Calculated properties

Formula  Symmetry  System  Method  Remark  Result
gas-phase reaction BMe2(NHEt) → BMe2 + NHEt  -  -  PBE0-D3(BJ)  not checked against measurements  BDE_298 527.4 kJ mol⁻¹; molar reaction entropy Δ_rS_m at 298 K and 1 bar 186 J/(mol K)
HfCl<sub>4</sub> adsorbed on β-Si<sub>3</sub>N<sub>4</sub>(0001) carrying 6.0 Cl atoms and 6.0 NH groups per square nanometre  -  molecular adsorption, coverage 0.67 nm⁻²  r2SCAN+rVV10  -  shortest nonbonded Cl···Cl distance between adsorbate and surface 3.65 Å; largest-magnitude change in Hf-Cl bond length on adsorption (signed) 0.001 Å
Cu(100) with 1.0×10¹⁴ cm⁻² Br adsorbed on the terrace  -  etch step *Cu + *Br → CuBr(g) (the Cu is an adatom, and takes Br from the terrace), lateral cell area of 1.01 nm²  transition-state theory on RPBE//r2SCAN+rVV10  not checked against measurements; the products lie above the transition state  log10(k [s⁻¹]) of the activated step at 25 °C 10.5; log10(k [s⁻¹]) of the activated step at 250 °C 11.2; log10(k [s⁻¹]) of the activated step at 600 °C 11.6
hydroxylated m-ZrO<sub>2</sub>(-111) with 4.5 bridging OH/nm²  -  reaction [C4H8O]H* + Hf(NMe2)4 → [C4H8O]Hf(NMe2)3* + HNMe2 (Hf(NMe2)4 = tetrakis(dimethylamido)hafnium) at a full inhibitor layer of butanal (bound by butanal + H* → C4H9O*; 3.0 per nm²), less one molecule per cell,, lateral cell area: 1.33 nm²  HSE06-D3(BJ)//r2SCAN+rVV10  not checked against measurements; an unconfirmed saddle  E<sub>TS</sub> − E(separated reactants) -0.91 eV; activation barrier relative to the adsorbed state 1.32 eV
clean RuAl(110)  -  O atom (bonded to C, and to Ru of the surface; one of 3 alike) of intact adsorbed tricarbonyl(1,3-cyclohexadiene)ruthenium, coverage 1.00 × 10¹⁴ cm⁻²  r2SCAN ΔSCF on r2SCAN+rVV10 geometries  its lab check passed, but had no case like this  Fermi-referenced O 1s XPS binding energy calibrated to a single measured peak 530.91 eV
a shorted capacitor of tetragonal (P4mm) BaTiO3 (001) between RuO2-ended SrRuO3(001) electrodes  -  17 cation planes thick, ending in BaO, cubic perovskite SrRuO3 strained to fit the film, abrupt single-domain model, with Ca in place of all the outermost cations at its top interface, at the bottom electrode  r2SCAN+rVV10  this method missed its lab check; sensitive to spin; a band edge is near the Fermi level in r2SCAN+rVV10, so carriers may spill into the film; includes any change in the interface's bonding  change in electron Schottky barrier height on polarization reversal (P away from minus toward the electrode) 0.81 eV; Φ<sub>n</sub>(P away from electrode) − Φ<sub>n</sub>(P toward electrode), scaled to a thick film 1.28 eV; effective screening length λ<sub>eff</sub> 0.165 Å
La-doped HfO<sub>2</sub>/SiO<sub>2</sub>/Si(001)  -  Si atom (bonded to 1 O at 1.67 Å and 3 Si at 2.33 to 2.43 Å; 0.6 Å into the Si from the Si/SiO2 interface at the channel's lower face) in a stack  r2SCAN ΔSCF on HSE06 geometries  atoms' shifts narrowly missed their lab check; one small model of the interface; the frozen core made Si's shifts 12% too large in test molecules  silicon 2p binding energy minus its average over the interior of the Si layer 0.98 eV
ligand exchange reaction [Al(H<sub>2</sub>O)<sub>6</sub>]³⁺ + C<sub>3</sub>H<sub>6</sub>NO<sub>2</sub>⁻ → [Al(C<sub>3</sub>H<sub>7</sub>NO<sub>2</sub>)(OH)(H<sub>2</sub>O)<sub>4</sub>]²⁺ + H<sub>2</sub>O in water  -  ligand, in any protonation state: β-alaninate  PBE0-D3(BJ)/SMD//B3LYP-D4 with 12 explicit outer waters  the same calculation in ωB97M-V/SMD missed its lab check; the method's mean absolute error on like measurements is 2.2 log units  log10 of the stability constant at 25 °C 6.5
HfN  Fm-3m  randomly distributed substitutional Ti on Hf sites, defect-to-lattice-site ratio 2.9:100, corresponding to 6% of the hafnium positions  DFT (PBEsol)  -  typical Ti–Ti NN distance 4.78 Å; typical distance d(Ti–Hf) to the closest Hf atom 3.12 Å; typical distance d(Ti–N) to the closest N atom 2.21 Å; typical Hf–Hf NN distance 3.15 Å; typical distance d(Hf–N) to the closest N atom 2.23 Å; typical N–N NN distance 3.15 Å
Mo(110), with half a layer of O in threefold hollows (2×1)  -  C atom (bonded to H and 2 C; C-C 1.37 to 1.44 Å; one of 2 alike) of intact adsorbed MgCp2, coverage 0.89 per nm²  PBEsol ΔSCF on r2SCAN+rVV10 geometries  its lab check passed, but had no case like this; partly dissociated, with a bond stretched by over 18%  Fermi-referenced C 1s XPS binding energy calibrated to a single measured peak 284.05 eV
interstitial H at the (112)[1-10] symmetric tilt grain boundary in C11b MoSi<sub>2</sub>  -  most favorable segregation site, 1 solute per 0.82 nm²  DFT (r2SCAN)  -  closest H-Mo separation at the solute atom 1.89 Å; closest H-Si separation at the solute atom 2.30 Å; atoms-in-molecules (AIM) charge of the H solute atom -0.30 e; V<sub>Vor</sub>(H solute) 11.3 Å³
4H-SiC  -  interstitial silicon, 4H polytype, charge +3, spin 1/2, about C3v symmetry, nucleus: C with 5 Si at 1.83 to 2.06 Å, 1.83 Å from the atom with the most spin, mean of 3 alike  r2SCAN on HSE06 geometries  this charge is never the stable one; in a test radical the isotropic part was over 25% off the all-electron value  ¹³C Fermi contact term a 19.0 MHz; dipolar part of the ¹³C hyperfine interaction, (A∥ − A<sub>iso</sub>)/2 4.08 MHz
Si-Si bond cleavage in Si(OH)<sub>2</sub>F-SiH<sub>3</sub> (a cluster model of silicon) by F⁻ in aqueous solution  -  with 3 extra explicit water molecules and 1 M etchant, via an associative route  DLPNO-CCSD(T)/CBS//B3LYP-D4 plus ωB97M-V/SMD solvation  this method missed its lab check  ΔG<sub>RC</sub> relative to isolated reactants (T = 25 °C) 18.4 kJ mol⁻¹; G(TS1) − G(separated reactants) for Si–F formation at 25 °C 26.6 kJ mol⁻¹; free energy of intermediate 1 (adduct) at 25 °C with respect to the separated reactants 1.5 kJ mol⁻¹; free energy of the Si–Si cleavage transition state TS2 at 25 °C relative to the reactants at infinite separation 55.1 kJ mol⁻¹; Gibbs free energy of the second intermediate (bond cleaved, new group on the central atom) relative to the separated reactants at 25 °C 31.3 kJ mol⁻¹; Gibbs energy ΔG of the post-reactive complex relative to the reactants at infinite separation (25 °C) -111.4 kJ mol⁻¹
amorphous In-Ga oxide (In:Ga = 2:1)  -  Ga atom (bonded to 4 O; 3.76 Å from the defect) at interstitial H (charge +1; as a hydroxyl; nearest metals Ga at 2.4 Å, In at 2.7 Å, Ga at 2.8 Å, Ga at 3.0 Å and In at 3.2 Å)  HSE06 on r2SCAN geometries  such values missed their lab check; a learned potential made the glass  C_Q(⁷¹Ga) 17.3 MHz
lone palladium atom on a free-standing one-layer 1T-PtSe<sub>2</sub> membrane with one missing Se atom in the top face  -  -  r2SCAN+rVV10  not checked against measurements  through-sheet diffusion barrier from above, starting at the landing site 3.09 eV; bottom-to-top penetration barrier (E<sub>b</sub>) from the as-landed adsorbed state 1.27 eV
interstitial H in a non-crystalline In-Ga-Zn mixed oxide (In:Ga:Zn = 10:1:1 by moles of metal)  -  simulation cell of 177 atoms, sample ID 6, Fermi level at the conduction band bottom, energies vs. ½H<sub>2</sub>  HSE06 (relaxed in HSE06)  a learned potential made the glass; not checked against measurements  minimum formation energy among the sites for charge +1 -1.53 eV; minimum E<sub>form</sub> over sites (q = -1, non-hydride structures omitted at q = -1) 0.66 eV
acetic acid adsorbed on TiN(111), with a full layer of NH in the places of the next N  -  coverage 1.08 per nm², intact  r2SCAN+rVV10  not checked against measurements; an idealized termination  adsorption energy (negative if bound) -0.57 eV
β-Ga<sub>2</sub>O<sub>3</sub>  -  nitrogen–nitrogen complex (N<sub>O</sub>–N<sub>O</sub>), charge -1, spin 1/2, on the O site with 3 Ga at a mean 1.87 Å and the O site with 3 Ga at a mean 1.87 Å, about C2h symmetry, nucleus: O with 4 Ga at 1.88 to 2.15 Å, 2.88 Å from the atom with the most spin, mean of 4 alike  r2SCAN on HSE06 geometries  this charge is never the stable one  integrated spin magnetization in the atom's Voronoi volume -0.003 electrons
Ta((CH3)3CN)(N(CH3)2)3 adsorbed on Al-terminated Al3Ta(110) precovered with 15.1 H per nm²  -  simulation cell of 1.86 nm² in the surface plane  RPBE//rev-vdW-DF2  the same calculation in rev-vdW-DF2 missed its lab check on clean surfaces  adsorption energy E<sub>ads</sub> (negative = bound) 1.04 eV
NiCl adsorbed on the mixed aluminum/nickel-terminated (110) face of NiAl already covered with 7.5 Al(CH<sub>3</sub>) species per square nanometer  -  simulation cell of 0.94 nm² in the surface plane  optB88-vdW//rev-vdW-DF2  the same calculation in rev-vdW-DF2 missed its lab check on clean surfaces; the layer rearranges into a higher form than its reference, and a lower one may exist; an adsorbed state may be short-lived  formation energy (reference species: Ni(s), HCl(g), H<sub>2</sub>(g)) -0.44 eV; E<sub>ads</sub> − E<sub>ads</sub>(clean surface), positive if weaker 0.15 eV
NH<sub>2</sub>/H-terminated AlN(10-10) (one NH<sub>2</sub> on each top-layer Al, one H on each top-layer N)  -  C atom (in CH5AlN; bonded to 3 H and Al) of the adsorbed product of the step N-AlMe2* + NH3 → N-AlMe(NH2)* + CH4 (earlier: AlMe3 monomer binds at N-H and loses Me as CH4), coverage 1.08 × 10¹⁴ cm⁻²  PBEsol ΔSCF on r2SCAN+rVV10 geometries  not checked against measurements; the product may have lower forms  C 1s core-level shift with respect to C bound to 3 H and Al in gaseous TMA -1.66 eV
glassy AlOF  -  ligand transfer F* + SiHCl(CH3)2 → Cl* + SiHF(CH3)2, which hands Cl to a top Al atom (originally bonded to 4 F and 2 O), lateral cell area of 1.39 nm²  transition-state theory on ωB97M-V//r2SCAN+rVV10  r2SCAN+rVV10 missed its lab check on barriers; one site of one small amorphous model; the starting site has a lower form  log10(rate/s⁻¹) per free site, from the gas at 1 Torr and 150 °C -3.9; log10(rate/s⁻¹) per free site, from the gas at 1 Torr and 250 °C -3.0; log10(rate/s⁻¹) per free site, from the gas at 1 Torr and 350 °C -2.4; log10 of the first-order rate constant in s⁻¹ for reaction of the adsorbed reactant at 150 °C -0.5; log10 of the first-order rate constant in s⁻¹ for reaction of the adsorbed reactant at 250 °C 2.0; log10 of the first-order rate constant in s⁻¹ for reaction of the adsorbed reactant at 350 °C 3.6
a-InGaZnO<sub>4</sub> (low density, 5.53 g/cc)  -  Zn atom (neighbours O at 1.93, 1.96, 1.97 and 2.09 Å; nearest metal In at 3.00 Å; 2.29 Å from the defect) at interstitial H (charge +1; as a hydroxyl; nearest metals Zn at 2.3 Å, Ga at 2.4 Å, Zn at 2.8 Å, Zn at 2.9 Å and Zn at 3.1 Å)  LAK on r2SCAN geometries  such values missed their lab check; a learned potential made the glass  zinc-67 quadrupolar coupling C_Q 25.6 MHz; EFG tensor asymmetry 0.73
an isolated pair of neutral He and Cr atoms  -  lowest electronic state found, relative to the separate atoms  scalar-relativistic Hartree-Fock  not checked against measurements  interatomic potential energy U(r) at r = 0.25 Å 745.4 eV; interatomic potential energy U(r) at r = 0.3 Å 495.9 eV; interatomic potential energy U(r) at r = 0.35 Å 339.6 eV; interatomic potential energy U(r) at r = 0.4 Å 239.4 eV; interatomic potential energy U(r) at r = 0.45 Å 173.7 eV; interatomic potential energy U(r) at r = 0.5 Å 129.6 eV
amorphous SiO<sub>2</sub> with 4.1 OH/nm²  -  reaction O-[C3H9Si]* + Hf(OiPr)4 → O-Hf(OiPr)3* + [C3H9Si]OiPr (Hf(OiPr)4 = tetraisopropoxohafnium) at a full inhibitor layer of (dimethylamino)trimethylsilane (bound by SiMe3(NMe2) + H* → SiC3H9* + C2H7N; 2.8 per nm²), less one molecule per cell,, lateral cell area 1.45 nm², under 10 Pa of gas  transition-state theory on rev-vdW-DF2//r2SCAN+rVV10  not checked against measurements; crowded by its periodic images; from a constrained structure, not a true saddle; one patch of a glass that a learned potential made; the slab has a lower form; the top may be a constrained point on the way into the layer; with estimated vibrations  log k (base 10, k in s⁻¹) for the surface reaction from the adsorbed state at 250 °C 4.3
free pair of neutral gallium and selenium atoms  -  lowest state found, classical two-body scattering using the repulsive portion of V(R), COM collision energy  scalar-relativistic LDA  not checked against measurements  diffusion cross-section Q⁽¹⁾ at E = 100 eV 3.74 Å²; diffusion cross-section Q⁽¹⁾ at E = 300 eV 2.37 Å²; diffusion cross-section Q⁽¹⁾ at E = 1000 eV 1.34 Å²; diffusion cross-section Q⁽¹⁾ at E = 3000 eV 0.692 Å²
ScF3(100) at its sixfold site  -  reaction Sc* + 3 F* + 3 HCl(g) → Sc vacancy + ScCl3(g) + 3 HF(g) at a top Sc atom (originally bonded to 6 F), 1.62 nm² cell  HSE06-D3(BJ)//r2SCAN+rVV10  r2SCAN+rVV10 missed its lab check on which materials etch; includes a rearrangement of the surface; the vacancy's form may be peculiar to r2SCAN+rVV10  overall reaction energy per removed atom 5.30 eV
aqueous Sn-O scission with H<sub>2</sub>SO<sub>4</sub> as the etching species (Sn(OH)<sub>3</sub>-OSn(OH)<sub>3</sub> cluster for SnO<sub>2</sub>)  -  3 more waters included explicitly, 1 mol dm⁻³ etchant with its components already associated, metal first takes up the new ligand  LC-ωPBE-D3(BJ)/SMD//B3LYP-D4  this method missed its lab check; in ωB97M-V/SMD it lies below a neighboring minimum, so is no barrier from that side; includes the metal's uptake of water; the metal may hold too few waters; forms with a further bridge, which can be much lower, were left out  ΔG(separated reactants → TS2) at 25 °C (H transfer) -94.4 kJ mol⁻¹
(2×2)-O_hcp/Ru(0001) at θ_O = 0.25  -  Si atom (in Cl4Si2; bonded to 2 Cl and Si, and to O of the surface) of reacted Si2Cl6 (split into Cl4Si2 (on O and Ru) and 2 × Cl (on Ru)), coverage 0.99 × 10¹⁴ cm⁻²  r2SCAN+rVV10  other products may be lower  minimum bond distance r<sub>min</sub>(Si–Cl) 2.04 Å; longest Si–Cl bond length 2.13 Å; d(Si–Si) 2.35 Å; silicon–oxygen bond distance to the surface 1.62 Å; z coordinate relative to the highest non-hydrogen atom of the slab without adsorbate 1.6 Å
amorphous indium gallium zinc oxide with an atomic ratio of In:Ga:Zn = 3:1:2  -  O atom (bonded to 3 In and 1 Ga; 3.04 Å from the defect) at interstitial H (charge -1; as H on metal; nearest metals In at 1.8 Å, Zn at 1.8 Å, In at 2.8 Å, Zn at 2.8 Å and Zn at 3.0 Å)  HSE06 on r2SCAN geometries  such values missed their lab check; a learned potential made the glass; usually not the lowest form at this charge; includes a lasting rearrangement of the glass  ¹⁷O C_Q 3.69 MHz
methylated silica glass (SiCOH) with three Si atoms for every two methyl groups (simulation cell Si<sub>27</sub>C<sub>18</sub>O<sub>45</sub>H<sub>54</sub>)  -  reaction Si-O + CH3OH → Si-OCH3 + H-O of one molecule with one Si-O bond, representative scissile bond of 1.62 Å, attacked Si center 4-fold coordinated by O, departing O 2-fold by Si with a bond angle of 145°  transition-state theory on r2SCAN+rVV10  not checked against measurements; the glass is a bond-switching model; no tunnelling or back reaction  log₁₀(k<sub>0</sub>/s⁻¹) at 25 °C, with the zero-point term absorbed into the prefactor k<sub>0</sub> 12.9; base-10 logarithm of the unimolecular rate constant in s⁻¹ for reaction of the pre-reactive complex at 400 °C -2.0; log₁₀ of the pseudo-first-order rate constant per bond in s⁻¹, in equilibrium with gas at 1 bar and 400 °C -5.9; log₁₀(k<sub>0</sub>/s⁻¹) at 400 °C, with the zero-point term absorbed into the prefactor k<sub>0</sub> 12.0; base-10 logarithm of the unimolecular rate constant in s⁻¹ for reaction of the pre-reactive complex at 900 °C 3.7; log₁₀ of the pseudo-first-order rate constant per bond in s⁻¹, in equilibrium with gas at 1 bar and 900 °C -1.6
ligand-exchange pathway from SiH<sub>2</sub>I<sub>2</sub> + Al(CH<sub>3</sub>)<sub>3</sub> to SiH<sub>2</sub>ICH<sub>3</sub> + Al(CH<sub>3</sub>)<sub>2</sub>I in the gas phase  -  -  ωB97X-D3(BJ)  -  reaction entropy change ΔS at 298 K and a pressure of 1 bar 7.1 J/(mol K); ΣZPE(products) − ΣZPE(reactants) 5.3 kJ mol⁻¹